DFT results

GeSiO4 in Cmmm, (010) surface, 9.2 Å film / MS2 / VBM depth below vacuum 7.74 eV
rock-salt scandium nitride, (001) face, 11.2 Å thin film / vdW-DF2 / VBM depth below vacuum 3.66 eV
WSiO4 in I4_1md, (110) face, 4.3 Å thin film / DFT-PBE / VBM depth below vacuum 5.79 eV
rutile-type silica, (001) face, 4.0 Å thin film / DFT-r2SCAN / VBM depth below vacuum 7.25 eV [experiment: SiO2 (amorphous): ionisation energy 9.4 eV]
InGaN2, (010) film, about 12 Å thick (on the ordered crystal's own axes), with Y for the outermost In / HSE06@PBE / VBM depth below vacuum 3.78 eV
ordered Mg0.75Zn0.25O in C2/m, (010) face, 6.0 Å thin film / PBEsol+D3(BJ) / VBM depth below vacuum 4.53 eV
HfNI (hafnium nitride iodide), atomically thin sheet / vdW-DF2 / VBM depth below vacuum 5.14 eV
Bi2Te3 (bismuth telluride) in R-3m, atomically thin sheet, 2 monolayers / DFT-HSE06 / VBM depth below vacuum 5.21 eV [experiment: Bi2Te3 (R-3m): ionisation energy 5.3 eV (photoemission threshold)]
MoSTe in R3m, atomically thin sheet, 1 monolayer / DFT (LDA) (remark: doubtful) / VBM depth below vacuum 4.68 eV
BiTeI (bismuth telluroiodide), silicon-on-bismuth substitution in a sheet, with 14.3% silicon and +0.75% equibiaxial strain in the sheet plane / DFT-PBE (remark: doubtful) / VBM depth below vacuum 5.18 eV
CaSrO4 in I422, (100) surface, 7.3 Å film / DFT-PBE / VBM depth below vacuum 3.62 eV
Pb3BiSb5Te12, sheet / DFT-PBE / VBM depth below vacuum 5.23 eV
SnSSe in Imma, (110) face, 8.0 Å thin film / HSE06@PBE / VBM depth below vacuum 6.38 eV
MoReS2Te2 in Imm2, (110) surface, 10.0 Å film / DFT-PBE / VBM depth below vacuum 4.69 eV
PbSnSeTe in R3m, (11-20) face, 8.9 Å thin film / PBE0@PBE / VBM depth below vacuum 5.25 eV
ordered In0.5Ga0.5As0.5Sb0.5 in P3m1, (11-20) face, 4.4 Å thin film / DFT-PBE / VBM depth below vacuum 5.19 eV
perovskite MgGeO3 in Pnma, (100) surface, 5.1 Å film / PBEsol+D3(BJ) / VBM depth below vacuum 6.07 eV
ZnSn3O4, atomically thin sheet / DFT-PBE (remark: doubtful) / VBM depth below vacuum 5.32 eV
4H-germanium, (0001) face, d_slab = 6.7 Å, hydrogen termination / RPBE / VBM depth below vacuum 4.52 eV
AuInSeTe in R3m, (11-20) face, 9.1 Å thin film / rev-vdW-DF2 / VBM depth below vacuum 5.30 eV
HgSO4 (mercuric sulfate) in Pmn2_1, atomically thin sheet, 2 monolayers / revPBE+D3(BJ) / VBM depth below vacuum 7.04 eV
InGaAlAs3 in Imm2, (100) face, 6.2 Å thin film / HSE06@PBE / VBM depth below vacuum 5.34 eV
Cd2SiO4 (cadmium orthosilicate) in Pbam, (010) face, 4.9 Å thin film / PBEsol+D3 / VBM depth below vacuum 4.76 eV
WSSe, neutral tungsten vacancy defect in a sheet, 36-atom simulation cell / DFT-PBE (remark: doubtful) / VBM depth below vacuum 5.56 eV